DFT results

crystal	symmetry	case	functional	remark	result	measured
Re3P	I-42m	-	DFT (LDA)	-	electronic density of states near the Fermi level (within about 0.4 eV) 0.609 states/eV per atom	-
MgHgSeTe	R3m	-	DFT-PBEsol	-	theoretical energy gap 0.23 eV	-
MnZr2Na2F14	C2/m	-	PBE+U	-	largest atomic spin magnetic moment 3.470 μ_B	-
BiAgO2	C2/m	+2.4% uniaxial strain along [001], other dimensions held	HSE06@PBE	-	theoretical energy gap 2.40 eV	-
Zr3Ge3N8	R3	-	PBE0@PBE	-	theoretical smallest direct gap 3.059 eV	-
Mg4ZnO5	Immm	-	DFT-PBE	doubtful; without LO-TO splitting	top zone-centre optical mode 602 cm⁻¹	-
Y3BePS4	P-43m	-1.5% biaxial strain in the (001) plane	PW91	-	energy difference ΔE with respect to the unstrained lattice 3.291 meV per atom; ⟨σ∥⟩ (tension positive) -1.537 GPa	-
delta-GaSe	P63mc	-	PBE+D3(BJ)	-	mass per unit volume 5.045 g cm⁻³; mean nearest-neighbour (NN) spacing 2.460 Å; cell parameter a 3.772 Å; cell parameter along the c axis 31.79 Å; minimum pair distance r_min around Ga sites 2.444 Å	a = 3.755, c = 31.99 Å (δ, single crystal, X-ray diffraction); GaSe (hexagonal, P63/mmc): density = 5.03 g/cm³
Ga2PAs	Pm	+2.4% biaxial strain in the (010) plane	GLLB-SC	-	theoretical smallest direct gap 1.448 eV	GaP0.5As0.5 (alloy, F-43m): smallest direct gap = 2.04 eV (polycrystal, 1e+17 carriers per cm³, 300 K, electroreflectance)
HZO (HfZrO4)	R-3m	-	MACE-MPA-0 (machine-learned potential)	-	ΔEf -3.56 eV/atom	-
Cs2CuScCl6	P-3m1	-0.5% biaxial strain in the (11-20) plane	SevenNet-l3i5 (machine-learned potential)	-	volume per atom 29.7 Å³/atom	-
CdCuMn2Sb2	R3m	-	DFT-PBEsol	-	magnetization M 1.29 Bohr magnetons per atom	-